{"formula": "SnPbLi2Br6", "sg": "R3", "xc": "r²SCAN+rVV10", "electric field gradient V_zz at Pb [×10²¹ V/m²]": -2.72, "quadrupole asymmetry parameter for lead": 0.00, "electric field gradient V_zz at Sn [×10²¹ V/m²]": -3.15, "quadrupole asymmetry parameter for tin": 0.00}
{"formula": "In3AgPt2Y2La", "sg": "Amm2", "xc": "DFT (r2SCAN)", "absorptive part of the interband relative permittivity at 3 eV": 13, "absorptive part of the interband relative permittivity at 5 eV": 6.3}
{"formula": "Pd5PtBi2", "sg": "Pbam", "xc": "DFT (r2SCAN)", "mean atoms-in-molecules (AIM) charge on Pd [e]": -0.19, "mean atoms-in-molecules (AIM) charge on Pt [e]": -0.50, "mean atoms-in-molecules (AIM) charge on Bi [e]": 0.72}
{"formula": "MgAgCaF6", "sg": "P4_2nm", "xc": "r²SCAN shifted to the HSE06 gap", "long-wavelength index of refraction": 1.55, "electronic contribution to the dielectric constant": 2.40, "real part of the complex refractive index at 589 nm": 1.59, "double refraction at long wavelengths": 0.044, "refractive-index anisotropy at 589 nm": 0.070, "photon energy at which the direct absorption coefficient reaches 1 μm⁻¹ [eV]": 2.57}
{"formula": "MnTaB4", "sg": "P6/mmm", "xc": "DFT (r2SCAN)", "Mn quadrupolar coupling magnitude [MHz]": 16.1, "max. NQR freq. (Mn) [MHz]": 4.83, "electric field gradient V_zz at B [×10²¹ V/m²]": 0.64, "quadrupole asymmetry parameter for boron": 0.00, "B quadrupolar coupling magnitude [MHz]": 0.631, "max. NQR freq. (B) [MHz]": 0.315}
{"formula": "Ba(OH)Br·2H2O", "sg": "P4/nmm", "xc": "r²SCAN+rVV10", "bulk modulus K [GPa]": 31}
{"formula": "In2AuZr3", "sg": "P4/mmm", "xc": "DFT (r2SCAN)", "Zr-4d N(E_F) per eV per Zr atom": 1.00, "Au-5d N(E_F) per eV per Au atom": 0.12, "In-5s N(E_F) per eV per In atom": 0.018, "In-5p N(E_F) per eV per In atom": 0.19}
{"formula": "GaEuTeO6", "sg": "P-31c", "xc": "DFT (r2SCAN)", "calculated direct gap E_g^dir [eV]": 0.54, "calculated E_gap with SO coupling [eV]": 0.53}
{"formula": "IrLaAsF", "sg": "P4/nmm", "xc": "DFT (r2SCAN)", "real permittivity ε′ at 633 nm": 16, "imaginary permittivity ε″ at 633 nm": 15}
{"formula": "Zn2Zr2C", "sg": "R-3m", "xc": "DFT (r2SCAN)", "mean atoms-in-molecules (AIM) charge on Zr [e]": 1.53, "mean atoms-in-molecules (AIM) charge on Zn [e]": -0.46, "mean atoms-in-molecules (AIM) charge on C [e]": -2.14}
{"formula": "Ni2Se3", "sg": "R-3c", "xc": "DFT (r2SCAN)", "Ni 3d electron count per atom (filled states)": 8.7, "nickel 3d band centre (filled states only, Fermi level at zero) [eV]": -2.45, "Se 4p electron count per atom (filled states)": 4.4, "selenium 4p band centre (filled states only, Fermi level at zero) [eV]": -3.87}
{"formula": "In2Te5(I)", "xc": "r²SCAN+rVV10", "rigidity modulus [GPa]": 10.5, "Young's modulus (Y) [GPa]": 26.6, "Poisson's ratio ν": 0.27, "mass density [g/cm³]": 5.86, "K [GPa]": 18.2, "universal anisotropic index": 0.39}
{"formula": "ZnPd6Sc5", "sg": "Immm", "xc": "DFT (r2SCAN)", "elastic constant C44 [GPa]": 45.0, "elastic constant C55 [GPa]": 25.8, "elastic constant C66 [GPa]": 30.6}
{"formula": "PtCo2Fe", "sg": "I-4m2", "xc": "DFT (r2SCAN)", "Fe 3d electron count per atom (filled states)": 6.6, "iron 3d band centre (filled states only, Fermi level at zero) [eV]": -3.16, "Co 3d electron count per atom (filled states)": 7.7, "cobalt 3d band centre (filled states only, Fermi level at zero) [eV]": -2.60, "Pt 5d electron count per atom (filled states)": 9.1, "platinum 5d band centre (filled states only, Fermi level at zero) [eV]": -4.04}
{"formula": "C11H13Cl2N3OPt", "sg": "P-1", "xc": "r²SCAN+rVV10", "m_e* [m_0]": 6.20}
{"formula": "RbSbCl6", "sg": "C2/c", "xc": "r²SCAN+rVV10", "electric field gradient V_zz at Rb [×10²¹ V/m²]": -0.70, "quadrupole asymmetry parameter for rubidium": 0.31, "Rb quadrupolar coupling magnitude [MHz]": 2.26, "max. NQR freq. (Rb) [MHz]": 1.15, "electric field gradient V_zz at Sb [×10²¹ V/m²]": 1.30, "quadrupole asymmetry parameter for antimony": 0.75}
{"formula": "RhCrAs", "sg": "P-62m", "xc": "DFT (r2SCAN)", "absorption cross section per particle volume (C_abs/V) for a small sphere immersed in water, 400 to 700 nm [μm²/μm³]": 14, "absorption cross section per particle volume (C_abs/V) for a small sphere immersed in water, 700 to 1350 nm [μm²/μm³]": 4.5}
{"formula": "CoFeP6", "sg": "C2/m", "xc": "DFT (r2SCAN)", "Drude plasma frequency [eV]": 0.73, "RMS Fermi velocity [×10⁵ m/s]": 2.62, "resistivity–mean free path product (ρλ) [×10⁻¹⁶ Ω m²]": 258, "minimum plasma frequency [eV]": 0.62, "largest principal plasma frequency [eV]": 0.88, "product of resistivity and electron mean free path along the most favourable axis [×10⁻¹⁶ Ω m²]": 190}
{"formula": "Hf3CN2", "sg": "Immm", "xc": "DFT (r2SCAN)", "rigidity modulus [GPa]": 190, "Young's modulus (Y) [GPa]": 462, "Poisson's ratio ν": 0.21, "mass density [g/cm³]": 13.4, "K [GPa]": 269, "universal anisotropic index": 0.09}
{"formula": "Ti4La4BaO15", "sg": "P3c1", "xc": "DFT (r2SCAN)", "bulk/shear modulus ratio": 2.02, "P-wave velocity V_P [km/s]": 6.40, "S-wave velocity V_S [km/s]": 3.50, "mean sound velocity v_m [km/s]": 3.90, "Debye temperature [K]": 498, "minimum lattice thermal conductivity [W/mK]": 1.4}
{"formula": "BaRu2In9", "sg": "P6/mmm", "xc": "DFT (r2SCAN)", "unscreened Drude plasma energy [eV]": 3.23, "smallest principal Drude plasma energy ħω_p [eV]": 2.95, "lowest-energy plasmon [eV]": 11.85, "solar absorptance α_s (opaque) [%]": 44, "luminous transmittance of a 10 nm thick film [%]": 16, "energy width ΔE of the hyperbolic window [eV]": 0.00}
{"formula": "Al7Hf", "sg": "Fm-3m", "xc": "DFT (r2SCAN)", "remark": "metallic, and in good metals electrons carry most of the heat", "Wiedemann–Franz estimate of κ_e at T = 300 K [W/mK]": 49, "bulk/shear modulus ratio": 2.72, "P-wave velocity V_P [km/s]": 5.70, "S-wave velocity V_S [km/s]": 2.83, "mean sound velocity v_m [km/s]": 3.18, "Debye temperature [K]": 371, "minimum lattice thermal conductivity [W/mK]": 0.97}
{"formula": "BaVO6As", "sg": "P2_1/c", "xc": "DFT (r2SCAN)", "dE_g/dP [meV/GPa]": -15.1, "calculated derivative of the band gap with respect to ln V [eV]": 0.91, "calculated derivative of the smallest direct gap with respect to ln V [eV]": 0.88, "K [GPa]": 60.1}
{"formula": "Sc3P2Se", "sg": "P6_3/mmc", "xc": "DFT (r2SCAN)", "average atomic basin volume of scandium from Bader analysis [Å³]": 10.8, "average atomic basin volume of phosphorus from Bader analysis [Å³]": 27.2, "average atomic basin volume of selenium from Bader analysis [Å³]": 29.4}
{"formula": "Cs3NiCl7", "sg": "P4/mbm", "xc": "r²SCAN+U+rVV10", "effective hole mass parallel to the ab plane [m_0]": 4.0, "hole effective mass along the c axis [m_0]": 3.5}
{"formula": "ScCsP2Se7", "sg": "C2", "xc": "r²SCAN+rVV10", "P–Se nearest-neighbor distance [Å]": 2.18, "Sc–Se nearest-neighbor distance [Å]": 2.69, "Cs–Se nearest-neighbor distance [Å]": 3.62}
{"formula": "La12Rh2Ir5", "sg": "C2/m", "xc": "DFT (r2SCAN)", "La–Ir nearest-neighbor distance [Å]": 2.79, "La–Rh nearest-neighbor distance [Å]": 2.83}
{"formula": "WNb3", "sg": "Fm-3m", "xc": "DFT (r2SCAN)", "elastic constant C11 [GPa]": 304, "elastic constant C12 [GPa]": 160, "elastic constant C44 [GPa]": 23.0}
{"formula": "GaMnTl2Se4", "sg": "I-4", "xc": "r²SCAN+rVV10", "electron effective mass in the ab plane [m_0]": 1.9, "m_e*[001] [m_0]": 7.1}
{"formula": "Pd2Se", "sg": "C2/c", "xc": "DFT (r2SCAN)", "reflectivity at 450 nm [%]": 58, "reflectivity at 550 nm [%]": 61, "reflectivity at 633 nm [%]": 63, "reflectivity at 650 nm [%]": 63}
{"formula": "Cu3Pd2La", "sg": "P6/mmm", "xc": "DFT (r2SCAN)", "E_form [eV/atom]": -0.44}
{"formula": "Ca2ZnMoN4", "sg": "Pmn21", "xc": "DFT (r2SCAN)", "average atomic basin volume of calcium from Bader analysis [Å³]": 13.2, "average atomic basin volume of zinc from Bader analysis [Å³]": 12.3, "average atomic basin volume of molybdenum from Bader analysis [Å³]": 12.1, "average atomic basin volume of nitrogen from Bader analysis [Å³]": 17.3}